Computed values

- 2H-WSe2 (P63/mmc) doped on the Se site to Cl/(Cl + Se) = 6.25% (2.0×10²¹ cm⁻³), layered bulk, neutral dopants in a periodic supercell, undoped r2SCAN+rVV10 lattice parameters, without SOC: r2SCAN on r2SCAN+rVV10 geometries (remark: the same calculation in HSE06 missed its lab check) calculated change in the band gap on doping (between the host-like band edges) -0.101 eV
- crystalline Si3Ge (P-4m2) with 1.9×10²⁰ cm⁻³ of C impurities at 1.56% Ge-site occupancy, ordered alloy, periodic dopants in charge state q = 0, undoped lattice parameters from r2SCAN, w/o SOC: DFT-r2SCAN (remark: the same calculation in HSE06 missed its lab check) calculated change in the band gap on doping (between the host-like band edges) 0.005 eV
- crystalline Si3Ge (P-4m2) with 1.9×10²⁰ cm⁻³ of Sb impurities at 1.56% Ge-site occupancy, ordered alloy, periodic dopants in charge state q = 0, undoped lattice parameters from r2SCAN, w/o SOC: DFT-r2SCAN (remark: the same calculation in HSE06 missed its lab check) calculated change in the band gap on doping (between the host-like band edges) -0.028 eV
- MgZnO2 (Pmc21) with 12.5% of the Zn sites occupied by Ga (2.6×10²¹ cm⁻³), ordered alloy, periodic dopants in charge state q = 0, undoped lattice parameters from r2SCAN, w/o SOC: DFT-r2SCAN (remark: the same calculation in HSE06 missed its lab check) calculated change in the band gap on doping (between the host-like band edges) -0.098 eV
- cubic In2O3 (space group Ia-3) in which Se replaces 3.12% of the In atoms (9.5×10²⁰ cm⁻³), neutral dopant in a periodic supercell, site coordinated by 6 O, undoped r2SCAN lattice parameters, site symmetry 1, without SOC: DFT-r2SCAN (remark: the same calculation in HSE06 missed its lab check; another form is close in energy, and other methods may prefer it) calculated change in the band gap on doping (between the host-like band edges) 0.207 eV
- AlP:S (F-43m, [S] = 1.5×10²¹ cm⁻³, 6.25% of the P sublattice), without spin-orbit coupling, periodic arrangement of neutral dopant atoms, undoped bulk r2SCAN cell dimensions: LAK on r2SCAN geometries (remark: the same calculation in HSE06 missed its lab check) calculated change in the band gap on doping (between the host-like band edges) 0.050 eV
- crystalline Si3Ge (P-4m2) with 1.9×10²⁰ cm⁻³ of As impurities at 0.521% Si-site occupancy, chemically ordered alloy, supercell of neutral dopants, mm2 dopant site with 2 Si and 2 Ge nearest neighbors, lattice constants from undoped r2SCAN, SOC not included: DFT-r2SCAN (remark: the same calculation in HSE06 missed its lab check; another form is close in energy, and other methods may prefer it) calculated change in the band gap on doping (between the host-like band edges) -0.008 eV
- F-43m InAs host with aluminum incorporated at 1.56% of the indium lattice positions (2.8×10²⁰ cm⁻³), periodic dopant array, charge state q = 0, cell fixed to the undoped r2SCAN+rVV10 lattice, no SOC: TASK on r2SCAN geometries (remark: the same calculation in HSE06 missed its lab check) calculated change in the band gap on doping (between the host-like band edges) 0.021 eV
- crystalline Si3Ge (P-4m2) with 3.8×10²⁰ cm⁻³ of B impurities at 1.04% Si-site occupancy, ordered alloy, periodic array of neutral dopants, site next to 4 Si, undoped r2SCAN lattice, site symmetry -42m, no SOC: HSE06 on r2SCAN geometries (remark: this method missed its lab check; another form is close in energy, and other methods may prefer it) calculated change in the band gap on doping (between the host-like band edges) -0.051 eV
- As-substituted ZnO (P63mc, Zn-site dopant fraction 2.78%, dopant concentration 1.2×10²¹ cm⁻³), periodic neutral dopants, r2SCAN lattice of the undoped material, dopant site symmetry m, SOC not included: TASK on r2SCAN geometries (remark: the same calculation in HSE06 missed its lab check; another form is close in energy, and other methods may prefer it) calculated change in the band gap on doping (between the host-like band edges) 0.160 eV
- crystalline GaAlAs2 (P-4m2) with 3.4×10²⁰ cm⁻³ of Te impurities at 1.56% As-site occupancy, ordered alloy, periodic dopants in charge state q = 0, undoped lattice parameters from r2SCAN, w/o SOC: DFT-r2SCAN (remark: the same calculation in HSE06 missed its lab check) calculated change in the band gap on doping (between the host-like band edges) 0.000 eV
- F-43m SiGe host with vanadium incorporated at 1.56% of the germanium lattice positions (3.7×10²⁰ cm⁻³), ordered alloy, periodic dopants in charge state q = 0, undoped lattice parameters from r2SCAN, w/o SOC: TASK on r2SCAN geometries (remark: the same calculation in HSE06 missed its lab check) calculated change in the band gap on doping (between the host-like band edges) 0.056 eV